Within r2SCAN meta-GGA, a S-on-P substitution in As₃Ca₂Ni₄P (space group P4̄m2) (on 1 of 4 sublattice sites) is found to have an electronic DOS in a window of about ±0.4 eV centered on the Fermi energy of 0.559 states/eV per atom.

Within HISS+SOC, Ga substituting for Si (site 1 of 3) in Nb2W3Si3C8 (space group P3m1) (16.7% Ga) is found to have an electronic DOS in a window of about ±0.4 eV centered on the Fermi energy of 0.307 states/eV per atom.

A P-on-N substitution (site 2 of 4) in C₃N₄Ti₂W₅ (space group P3m1) (25% P doping) was studied in GAM, where its electronic DOS in a window of about ±0.4 eV centered on the Fermi energy equals 0.375 states/eV per atom.

A neutral Nb-site vacancy (11-fold site) in Ga₂Nb₅Sb (space group I4/mcm) (32 atoms per supercell) was studied in DFT (PBEsol), where its electronic DOS in a window of about ±0.4 eV centered on the Fermi energy equals 0.530 states/eV per atom.

Within HISS, TiMo2Si2C5 (space group P3m1) is found to have an electronic DOS in a window of about ±0.4 eV centered on the Fermi energy of 0.324 states/eV per atom.

Within DFT (PBEsol), a neutral O vacancy in BaCuO2 (space group P4/mmm) (32-atom cell) is found to have an electronic DOS in a window of about ±0.4 eV centered on the Fermi energy of 0.219 states/eV per atom.

Within r2SCAN meta-GGA, MoSn₃Te₁₀V (space group Cm) is found to have an electronic DOS in a window of about ±0.4 eV centered on the Fermi energy of 0.561 states/eV per atom, a spin polarization ratio near the Fermi energy of 22.84 % and a maximum site-projected spin moment of 1.843 Bohr magnetons.

Within HSE06 hybrid DFT, B₄FeTa (space group P6/mmm) is found to have an electronic DOS in a window of about ±0.4 eV centered on the Fermi energy of 0.219 states/eV per atom.

Pt₂S₂Se₅TeZr₂ (space group Pm) was studied in r2SCAN+rVV10, where its electronic DOS in a window of about ±0.4 eV centered on the Fermi energy equals 0.125 states/eV per atom and its ΔE_mix vs. Pm Zr₂Pt₂S₃Se₅ and Pm Zr₂Pt₂Te₃Se₅ equals 71.44 meV atom⁻¹.

A Ta-on-Y substitution in YB₄ (yttrium tetraboride) (space group P4/mbm) (on 1 of 8 sublattice sites) was studied in HLE17, where its electronic DOS in a window of about ±0.4 eV centered on the Fermi energy equals 0.141 states/eV per atom.

Cu₆NbTe₈W (space group P4̄m2) was studied in BEEF-vdW, where its electronic DOS in a window of about ±0.4 eV centered on the Fermi energy equals 0.584 states/eV per atom.

A neutral N-site vacancy in GeNTi₃ (space group Cmcm) (30 atoms per supercell) was studied in r2SCAN meta-GGA, where its electronic DOS in a window of about ±0.4 eV centered on the Fermi energy equals 0.604 states/eV per atom.

Within SOGGA11, a neutral Ba-site vacancy in BaNi₂Pt₃ (space group P6/mmm) (36 atoms per supercell) is found to have an electronic DOS in a window of about ±0.4 eV centered on the Fermi energy of 1.343 states/eV per atom.

A La-on-Hf substitution in Hf₂Se₄Te₂Ti (space group C2/m) (on 1 of 6 sublattice sites) was studied in rVV10, where its electronic DOS in a window of about ±0.4 eV centered on the Fermi energy equals 0.339 states/eV per atom.

Within DFT (PBEsol), Al₆CuPt (space group P4/mmm) is found to have an electronic DOS in a window of about ±0.4 eV centered on the Fermi energy of 0.359 states/eV per atom.

MoAs2 (space group C2/m) was studied in r2SCAN+rVV10, where its electronic DOS in a window of about ±0.4 eV centered on the Fermi energy equals 0.355 states/eV per atom.

Rh substituting for Co (next to 2 Co, 4 Fe and 6 Pd) in Fe2Co3Pd3 (space group P-4m2) (1 in 12) was studied in r2SCAN meta-GGA, where its electronic DOS in a window of about ±0.4 eV centered on the Fermi energy equals 0.620 states/eV per atom, its spin polarization ratio near the Fermi energy equals -57.87 %, its total spin moment per cell equals 50.55 Bohr magnetons and its maximum site-projected spin moment equals 3.380 Bohr magnetons.

Pd substituting for Ge in Cr3Ge (space group Pm-3n) (12.5% Pd) was studied in LAK, where its electronic DOS in a window of about ±0.4 eV centered on the Fermi energy equals 0.770 states/eV per atom.

Within r2SCAN+SOC, Ir₄Sb₃SnSr₂ (space group P4̄m2) is found to have an electronic DOS in a window of about ±0.4 eV centered on the Fermi energy of 0.509 states/eV per atom.

Bi₃Ni (space group Pnma) was studied in DFT-LDA, where its electronic DOS in a window of about ±0.4 eV centered on the Fermi energy equals 0.526 states/eV per atom.

Substitutional vanadium (14-fold site) in delta-chromium (on 1 of 32 sublattice sites) was studied in r2SCAN-L, where its electronic DOS in a window of about ±0.4 eV centered on the Fermi energy equals 0.795 states/eV per atom.

A neutral Ca-on-Al antisite defect in AlCaCu₂ (space group P6₃/mmc) (32 atoms per supercell) was studied in HSE06 hybrid DFT, where its electronic DOS in a window of about ±0.4 eV centered on the Fermi energy equals 0.396 states/eV per atom.

CrO₄Sc (space group I4₁/amd) was studied in TASK, where its electronic DOS in a window of about ±0.4 eV centered on the Fermi energy equals 0.368 states/eV per atom, its spin polarization ratio near the Fermi energy equals 99.91 % and its maximum site-projected spin moment equals 1.103 Bohr magnetons.

Within r2SCAN meta-GGA, a Mn-on-Al substitution in AlCu₂Ti (space group Fm3̄m) (on 1 of 8 sublattice sites) is found to have an electronic DOS in a window of about ±0.4 eV centered on the Fermi energy of 0.409 states/eV per atom, a spin polarization ratio near the Fermi energy of -10.08 %, a total spin moment per cell of 4.394 Bohr magnetons and a maximum site-projected spin moment of 3.922 Bohr magnetons.

A Sn-on-Si substitution in Rh₂Si (space group Pnma) (on 1 of 8 sublattice sites) was studied in HSE06 hybrid DFT, where its electronic DOS in a window of about ±0.4 eV centered on the Fermi energy equals 0.475 states/eV per atom.

Cu₂S₂Se₂V (space group Cmm2) was studied in rev-vdW-DF2, where its electronic DOS in a window of about ±0.4 eV centered on the Fermi energy equals 0.661 states/eV per atom and its ΔE_mix vs. P4̄2m Cu₂VS₄ and P4̄2m Cu₂VSe₄ equals -3.774 meV atom⁻¹.

Within r2SCAN meta-GGA, a Mg-on-Co substitution in cubic Laves phase Co₂Ti (on 1 of 16 sublattice sites) is found to have an electronic DOS in a window of about ±0.4 eV centered on the Fermi energy of 1.318 states/eV per atom.

Within DFT (PBEsol), a C-on-P substitution in Ca₅P₂Sb (space group Fmmm) (on 1 of 8 sublattice sites) is found to have an electronic DOS in a window of about ±0.4 eV centered on the Fermi energy of 0.283 states/eV per atom.

Ge substituting for Ga (site 2 of 3) in Tb2CoGa8 (space group P4/mmm) (6.25% Ge) was studied in r2SCAN meta-GGA (remark: not the ground state), where its electronic DOS in a window of about ±0.4 eV centered on the Fermi energy equals 0.492 states/eV per atom, its spin polarization ratio near the Fermi energy equals -33.18 %, its total spin moment per cell equals 23.66 Bohr magnetons and its maximum site-projected spin moment equals 6.031 Bohr magnetons.

Within r2SCAN+SOC, a neutral Rh-on-Pt antisite defect in MoPt₄Rh₄ (space group I4/mmm) (27 atoms per supercell) is found to have an electronic DOS in a window of about ±0.4 eV centered on the Fermi energy of 0.943 states/eV per atom.

Within DFT (PBEsol), a F-on-N substitution in delta′-dititanium nitride (on 1 of 10 sublattice sites) is found to have an electronic DOS in a window of about ±0.4 eV centered on the Fermi energy of 0.526 states/eV per atom.

Within OFR2, Fe₂NbV₅ (space group I4/mmm) is found to have an electronic DOS in a window of about ±0.4 eV centered on the Fermi energy of 0.789 states/eV per atom.